Simulation summary

Crystal	Space group	System	Functional	Remark	Result
TaNbCN	#160	neutral antisite tantalum on the niobium sublattice (Ta_Nb), simulation box of 28 atoms	PBE	-	density of states within about 0.4 eV of the Fermi level 0.309 states/eV per atom
In2SeS	#160	freestanding sheet, 1L	PBE+D3	doubtful	ionization energy 6.31 eV
Zn2SSe	#186	nitrogen-on-sulfur substitution (N_S), substitution level 1/8	PBE	-	substitution energy 3.16 eV
InAs	-	neutral native arsenic interstitial (As_i), 32-atom simulation cell, As-rich chemical potentials	SevenNet-l3i5 (machine-learned potential)	-	formation energy 1.90 eV